Within r²SCAN+rVV10, the (100)-oriented 180° domain wall in tetragonal KNbO3 (out-of-plane-polarized, biaxial in-plane strain ε_∥ = -2%) (remark: this method missed its lab check) is found to have a DW width 2ξ from tanh fit of 2.0 Å.

the 180° domain wall on (10-10) in R3c LiNbO3 (the X wall, at -3% biaxial strain across the polar axis) was studied in r²SCAN, where its DW width 2ξ from tanh fit equals 1.9 Å.

the (100)-oriented 180° domain wall in tetragonal BaTiO3 (out-of-plane-polarized, biaxial in-plane strain ε_∥ = -2%) was studied in r²SCAN (remark: the same calculation in r2SCAN+rVV10 missed its lab check), where its DW width 2ξ from tanh fit equals 2.2 Å.